amorphous InGaZnO₄ cooled from the melt at 3 K/ps, Zn atom (bonded to 4 O and 1 H; to 4 O without the defect; 2.01 Å from the defect) at interstitial H (charge -1; as H on metal; nearest metals Ga at 1.6 Å, Zn at 2.0 Å, Zn at 2.4 Å, Ga at 3.1 Å and Zn at 3.1 Å) by r²SCAN (remark: not checked against measurements; a learned potential made the glass; usually not the lowest form at this charge; without the cell's charged background, about 0.2 eV higher per unit of positive charge; with the core hole its sign may differ) -> Zn 1s BE shift (initial state only) vs. mean Zn BE of the defect-free film 0.17 eV, initial-state ΔBE(Zn 1s) vs. the same atom without the defect 0.06 eV